Relaxed structures from a DFT study of the reaction BuPO3H2* → BuPO3H2 at a full inhibitor layer of butylphosphonic acid (bound by BuPO3H2 + OH* → PC4H10O3* + H2O; 3.4 per nm²) on amorphous MoO3 with 4.1 OH per nm² (a model of molybdenum's native oxide)

They can include metastable forms and reference structures, such as a clean host or a free molecule. Learned potentials proposed many of the starting structures, and made any amorphous part.

A slab (C16H40Mo24O82P4), relaxed in r2SCAN+rVV10 with the first 43 atoms held:
166
Lattice="13 0 0 -6.5 11.2583 0 0 0 32.5" pbc="T T F"
O -2.151 4.494 6
O -0.95 9.185 7.229
O 8.567 1.091 7.396
Mo -2.117 4.834 7.626
O -1.539 6.527 7.747
O 6.435 5.624 7.984
O 9.152 5.327 8.115
O -0.499 4.087 8.322
O 10.257 3.019 8.43
O 5.813 8.746 8.506
O 2.169 2.164 8.592
O 3.189 4.625 8.637
Mo -1.074 8.255 8.609
O 0.763 7.199 8.722
Mo 8.963 1.84 8.828
O 2.924 8.847 8.979
O 7.749 3.328 9.081
Mo 7.602 5.463 9.164
O -2.623 8.65 9.317
O 4.824 2.537 9.488
Mo 2.947 3.269 9.6
O 0.022 9.267 9.84
O 9.829 0.616 9.915
O -0.38 1.605 9.937
O 7.693 7.056 9.885
Mo 1.635 8.255 9.87
Mo -0.291 3.282 9.985
O -5.095 9.765 10.029
O 7.378 1.193 10.089
Mo 6.277 8.704 10.109
O -2.503 11.09 10.23
Mo 6.331 2.698 10.397
O 1.331 3.843 10.587
O 6.424 4.612 10.554
O -1.199 6.78 10.633
O 5.244 7.024 10.683
O 5.21 9.742 10.908
Mo -3.538 9.984 10.949
O 9.081 5.018 10.977
O -1.529 3.874 11.064
O 2.178 7.141 11.236
O 3.85 4.557 11.278
O 2.118 9.838 11.312
O 2.945 2.057 11.445
Mo 9.018 0.257 11.644
O 9.059 2.43 11.643
Mo 4.931 5.74 11.865
O -2.693 8.591 11.993
O 6.016 2.502 12.065
Mo 9.692 3.99 12.267
Mo -1.482 7.244 12.256
O -4.114 10.867 12.353
O 7.1 8.26 12.508
O 10.299 0.189 12.708
O 0.253 7.737 12.684
O 7.548 0.565 12.9
O -2.124 5.777 12.932
Mo 2.657 1.664 13.125
O 6.129 5.08 13.076
O 1.585 5.221 13.074
O 3.872 6.575 13.074
Mo 1.904 6.85 13.131
O 0.814 1.887 13.248
O 4.596 0.775 13.313
O 11.192 3.043 13.306
O 8.756 4.24 13.719
Mo 6.181 1.205 13.928
O 3.254 3.027 13.915
Mo 7.047 8.389 14.239
O -1.612 7.993 14.417
O 2.615 8.339 14.384
Mo -0.518 2.558 14.462
O 6.255 2.891 14.673
O 6.029 9.768 14.716
O 6.429 6.833 14.892
O -4.327 8.543 14.918
O 2.57 0.578 14.954
Mo 6.235 4.809 14.99
O 1.007 6.749 14.991
O 0.41 3.779 15.155
O 6.307 0.177 15.288
O 12.291 1.117 15.487
H 0.519 9.791 15.482
O -3.359 6.089 15.628
P 1.767 7.943 15.626
O 10.953 3.539 15.789
O 4.768 4.905 15.775
Mo -2.563 7.726 15.824
O 3.506 10.689 15.967
O 0.869 9.117 16.101
O 7.481 4.77 16.239
Mo 9.514 4.281 16.373
Mo 5.142 10.553 16.459
Mo 2.2 0.544 16.687
O 8.615 2.554 16.656
O -2.75 9.575 16.682
H 3.708 7.393 16.817
H 8.637 0.017 16.964
O -1.452 7.364 17.046
O -5.62 10.713 16.966
O 1.707 2.087 17.13
C 2.643 7.384 17.071
O 5.255 9 17.116
H 2.351 6.335 17.191
H 5.772 2.141 17.412
H 8.157 8.276 17.528
O 7.934 0.358 17.571
H -0.039 10.741 17.716
H -0.031 5.197 17.875
O 3.641 0.28 18.031
O 11.509 0.32 18.043
P 8.078 1.897 17.979
O 9.842 4.662 17.964
P -2.221 10.116 18.035
H 6.482 3.574 18.135
H 6.672 6.422 18.07
C 6.406 2.486 18.236
H -0.623 2.763 18.245
H 2.709 9.207 18.238
O -0.696 10.183 18.204
H -3.841 7 18.281
C 2.389 8.169 18.36
C 8.362 7.736 18.461
H 1.315 8.196 18.569
C 7.092 7.011 18.887
H 3.82 2.699 18.955
C -0.026 5.308 18.963
O 8.933 2.123 19.163
H 0.631 6.143 19.216
H 6.349 7.744 19.201
C -0.533 2.869 19.331
H 1.424 3.75 19.292
H -1.04 5.578 19.264
H 4.212 7.615 19.337
H -2.049 8.28 19.428
C -2.715 9.15 19.44
H 0.932 1.282 19.547
C 3.138 7.547 19.532
C -4.182 8.725 19.534
H -4.858 9.584 19.548
P 11.853 0.15 19.608
C 5.802 2.151 19.6
C 0.419 4.019 19.636
H 2.894 6.479 19.591
H 5.656 1.071 19.695
H -1.534 3.111 19.702
H 7.299 6.34 19.725
C 4.475 2.873 19.815
H 4.661 3.953 19.844
H 9.894 1.117 19.875
C -0.061 1.545 19.929
O 5.921 10.097 19.952
O 10.486 0.434 20.314
H -2.423 9.757 20.304
H 6.511 2.434 20.383
H -4.3 8.248 20.511
H 0.485 4.162 20.721
C 2.808 8.236 20.847
H 3.073 9.294 20.808
H 3.528 1.364 21.046
H 0.031 1.612 21.019
C 3.777 2.428 21.091
H 1.741 8.156 21.072
H 2.849 2.977 21.252
H 3.36 7.788 21.675
H 4.415 2.582 21.965
